Computed values

Compound	Case	Theory	Remark	Thermochemical threshold energy at 0 K [eV]
gas-phase dissociative electron attachment e⁻ + BaMe2 → BaMe + CH3⁻	-	PBE0-D3(BJ)//ωB97X-D3(BJ)	not checked against measurements	2.04
gas-phase dissociative ionization e⁻ + SiMe3(NEt2) → SiMe2(NEt2) + CH3⁺ + 2 e⁻	-	r²SCAN-D4//ωB97X-D3(BJ)	not checked against measurements	13.67
gas-phase DI channel e⁻ + CrCl3 → 2e⁻ + CrCl2⁺ + Cl	-	PBE0-D3(BJ)//ωB97X-D3(BJ)	not checked against measurements	12.62
gas-phase ion-pair formation e⁻ + SiMe3(OEt) → SiMe3⁺ + OEt⁻ + e⁻	-	PBE0-D3(BJ)//ωB97X-D3(BJ)	not checked against measurements	9.49
gas-phase ion-pair formation e⁻ + BH2(NEtMe) → BH(NEtMe)⁺ + H⁻ + e⁻	-	r²SCAN-D4//ωB97X-D3(BJ)	not checked against measurements	9.98
gas-phase DI channel e⁻ + MoO2 → 2e⁻ + MoO⁺ + O	-	ωB97M-V//ωB97X-D3(BJ)	not checked against measurements; a ground state's spin is unsure	13.79
H atom loss on electron ionization of gaseous CH2(SiH3)2 leaving a rearranged SiH3CHSiH3⁺ cation and 2 free electrons	parent molecule: 1,3-disilapropane	PBE0-D3(BJ)//ωB97X-D3(BJ)	not checked against measurements	10.33
SiHI + Cl⁻ channel of DEA to gaseous SiHClI	-	B2GP-PLYP-D3(BJ)//ωB97X-D3(BJ)	not checked against measurements	-0.18